DFT results

(100)-oriented tetragonal In$_{4}$SbSe$_{3}$ surface (I4/mmm), 11.8 Å film
functional: r²SCAN+D3(BJ)
work function: 4.24 eV

LaAg2Al2 (P4/nmm)
functional: GAM
density of states within about 0.2 eV of the Fermi level: 0.732 states/eV per atom

tetragonal NiB (I4$_{1}$/amd)
functional: DFT-PBEsol
theoretical band gap: 0.00 eV
lab value: NiB (Cmcm): band gap = 0 eV (metallic, no gap)

Mg5Sc3 (I4/mmm), (100) surface, 5.0 Å film
functional: DFT-PBEsol
density of states within about 0.2 eV of the Fermi level: 1.215 states/eV per atom

monoclinic BaSb$_{2}$P (C2/m), neutral Va$_\text{Ba}$, 32-atom cell, from the pure elements
functional: r²SCAN+SOC
remark: doubtful: it includes the strain energy of another functional's geometry
formation energy: 4.29 eV

AcCuF6 (R-3m), (11-20) surface, 3.6 Å film
functional: DFT-r2SCAN
net magnetic moment: 0.25 μB/atom

(100)-oriented tetragonal BaAuAgGe$_{2}$ surface (I-4m2), 4.6 Å film
functional: DFT-PBEsol
density of states within about 0.2 eV of the Fermi level: 0.637 states/eV per atom

Au8Ag3Al2 (Cmmm), (010) surface, 14.9 Å film
functional: DFT-r2SCAN
surface energy: 1.10 J/m2

pseudobrookite-type Al$_{2}$TiO$_{5}$, B$_\text{Al}$, 1 in 12
functional: DFT-HSE06
substitution energy: 3.04 eV

hexagonal Ga$_{5}$BN$_{6}$ (P-62m)
functional: mTASK
theoretical band gap: 3.03 eV

hexagonal Zr$_{5}$Ga$_{3}$ (P6$_{3}$/mcm), Hf$_\text{Zr}$ (8-fold site), 1 in 20
functional: DFT-r2SCAN
substitution energy: 0.08 eV

(110)-oriented monoclinic Ba$_{2}$V$_{2}$O$_{7}$ surface (C2/m), 6.2 Å film
functional: DFT-r2SCAN
remark: doubtful: the cells may differ in a second way, such as a distortion that only some of them made, so their differences needn't come from the stated change
surface energy: 0.52 J/m2

cubic Cs$_{2}$AgFeCl$_{6}$ (Fm-3m)
functional: r²SCAN+rVV10
remark: not the ground state; doubtful
mean electron effective mass: 7.70 m_e

(001)-oriented monoclinic VSnS$_{4}$ surface (P2$_{1}$/c), 9.3 Å film
functional: DFT-PBEsol
mean distance to the nearest neighbour: 2.261 Å
distance between the film's outermost nuclei: 9.133 Å
shortest distance between two atoms: 2.076 Å

tetragonal Ba$_{2}$Rh (P4$_{2}$/mnm)
functional: DFT-HSE06
density of states within about 0.2 eV of the Fermi level: 0.871 states/eV per atom

tetragonal Ti$_{4}$NbCN$_{4}$ (I4/mmm)
functional: DFT-r2SCAN
lattice constant a: 3.040 Å
lattice constant c: 21.41 Å
density: 5.917 g/cm³
mean distance to the nearest neighbour: 2.114 Å
shortest distance between two atoms: 2.100 Å

rhombohedral ordered AlP$_{0.2}$As$_{0.4}$Sb$_{0.4}$ (R3m), neutral Sb$_\text{P}$, 70-atom cell, from the pure elements
functional: DFT-HSE06
remark: doubtful: it includes the strain energy of another functional's geometry
formation energy: 0.61 eV

Rb2LiAlH6 (Fm-3m), (110) surface, 5.6 Å film
functional: MACE-MPA-0 (machine-learned potential)
surface energy: 0.34 J/m2

Ti3Ir2NiGa2Si (Amm2)
functional: r²SCAN+rVV10
energy of mixing from Ti3Ir2NiGa3 and Ti3Ir2NiSi3 in the P-62m structure: -21.13 meV/atom

Fr2NaInF6 (Fm-3m)
functional: SCAN+rVV10
theoretical smallest direct gap: 5.978 eV

Zr8CN2 (C2/m), (010) surface, 11.5 Å film
functional: DFT-HSE06
theoretical band gap: 0.00 eV

tetragonal Tl$_{5}$Te$_{2}$Br (I4/mcm), neutral Tl$_\text{Te}$, 32-atom cell, from the pure elements
functional: vdW-DF-cx
remark: doubtful: it includes the strain energy of another functional's geometry
formation energy: 2.24 eV

GaCl3, sheet
functional: DFT-r2SCAN
ionization energy: 8.31 eV

trigonal ordered MoS$_{0.25}$Se$_{0.5}$Te$_{1.25}$ (P3m1), neutral Va$_\text{Se}$ (site 2 of 2), 36-atom cell
functional: DFT (LDA)
net spin moment of the cell: 0.002 μB
largest spin moment on one atom: 0.001 μB